Calculated properties

r2SCAN run on PbSn3O5 (space group P21) finished: density = 7.11 g/cm³, energy relative to the most stable decomposition products = 409 meV atom⁻¹, cohesive energy per atom = 4.13 eV per atom
r2SCAN+U run on monoclinic Mn2Ge3O8 (space group C2/m, monoclinic) finished: density = 5.43 g/cm³, energy relative to the most stable decomposition products = 4 meV atom⁻¹
r2SCAN+rVV10 run on triclinic GaS2 (space group P-1, triclinic) finished: density = 3.34 g/cm³, energy relative to the most stable decomposition products = 118 meV atom⁻¹, cohesive energy per atom = 3.62 eV per atom
optB86b-vdW run on monoclinic Nb2PtTe6 (space group C2/m, monoclinic) finished: density = 7.88 g/cm³, energy relative to the most stable decomposition products = 45 meV atom⁻¹, Fermi-level density of states = 0.21 per eV per atom
PBEsol run on orthorhombic LaPt5Ge3 (space group Cmc2_1, orthorhombic) finished: density = 13.58 g/cm³, Fermi-level density of states = 0.31 per eV per atom
r2SCAN run on K2Sn2Se5 (space group C2/c) finished: density = 4.28 g/cm³, energy relative to the most stable decomposition products = -5 meV atom⁻¹, cohesive energy per atom = 3.18 eV per atom
r2SCAN run on monoclinic CaPd3Ge2 (space group C2/m, monoclinic) finished: density = 7.87 g/cm³, energy relative to the most stable decomposition products = 7 meV atom⁻¹, cohesive energy per atom = 4.40 eV per atom, Fermi-level density of states = 0.42 per eV per atom
r2SCAN+rVV10 run on triclinic Pb2AuI7 (space group P-1, triclinic) finished: density = 6.48 g/cm³, energy relative to the most stable decomposition products = -4 meV atom⁻¹, cohesive energy per atom = 2.48 eV per atom